Calculated properties

Task: estimate the r²SCAN+rVV10 result for orthorhombic Sr₂Zn₂Bi₃ in Cmcm.
Answer: real part of the dielectric function at 633 nm 4.4 and dielectric loss factor ε″ at 633 nm wavelength 20

Q: What does r²SCAN give for cubic MgNiCuGa in F4̄3m?
A: The real part of the dielectric function at 633 nm is -1.3 and the dielectric loss factor ε″ at 633 nm wavelength is 7.1.

Task: estimate the r²SCAN result for tetragonal La₄Mg in I4/mmm.
Answer: real part of the dielectric function at 633 nm -7.8 and dielectric loss factor ε″ at 633 nm wavelength 22

Task: estimate the r²SCAN result for tetragonal Ba₂Ag₄ZnGa₃ in P4̄m2.
Answer: real part of the dielectric function at 633 nm -11 and dielectric loss factor ε″ at 633 nm wavelength 16

Task: estimate the r²SCAN result for cubic Ti₃RhN in Pm3̄m.
Answer: real part of the dielectric function at 633 nm 4.4 and dielectric loss factor ε″ at 633 nm wavelength 23

Q: What does r²SCAN give for hexagonal Zr₂Fe₃Rh in P6₃/mmc?
A: The real part of the dielectric function at 633 nm is -1.8 and the dielectric loss factor ε″ at 633 nm wavelength is 29.

Q: What does r²SCAN give for monoclinic Ba₅Au₂Zn₅ in C2/m?
A: The real part of the dielectric function at 633 nm is -6.4 and the dielectric loss factor ε″ at 633 nm wavelength is 12.

Q: What does r²SCAN give for hexagonal Dy₂Mn₃Cu₉P₇ in P6̄?
A: The real part of the dielectric function at 633 nm is 9.8 and the dielectric loss factor ε″ at 633 nm wavelength is 23.

Q: What does r²SCAN give for hexagonal SrLa₂Zn₆ in P6/mmm?
A: The real part of the dielectric function at 633 nm is -8.9 and the dielectric loss factor ε″ at 633 nm wavelength is 11.

Q: What does r²SCAN give for tetragonal SrPdAgGa₂ in I4̄m2?
A: The real part of the dielectric function at 633 nm is -9.4 and the dielectric loss factor ε″ at 633 nm wavelength is 12.

Task: estimate the r²SCAN result for HfNb3C4 in Cmmm.
Answer: real part of the dielectric function at 633 nm -0.80 and dielectric loss factor ε″ at 633 nm wavelength 9.4

Q: What does r²SCAN give for Sr4Au3Sn in Pmm2?
A: The real part of the dielectric function at 633 nm is -2.4 and the dielectric loss factor ε″ at 633 nm wavelength is 9.9.

Task: estimate the r²SCAN result for tetragonal Fe₈Ir in I4/mmm.
Answer: real part of the dielectric function at 633 nm -1.9 and dielectric loss factor ε″ at 633 nm wavelength 20

Q: What does r²SCAN+rVV10 give for BaAgSn2S4 in Cmcm?
A: The real part of the dielectric function at 633 nm is 11 and the dielectric loss factor ε″ at 633 nm wavelength is 3.9.

Task: estimate the r²SCAN result for tetragonal BaMg₂AgSi in I4mm.
Answer: real part of the dielectric function at 633 nm 5.8 and dielectric loss factor ε″ at 633 nm wavelength 21

Q: What does r²SCAN give for hexagonal Ba₃Zn₅ in P6₃/mmc?
A: The real part of the dielectric function at 633 nm is -7.3 and the dielectric loss factor ε″ at 633 nm wavelength is 10.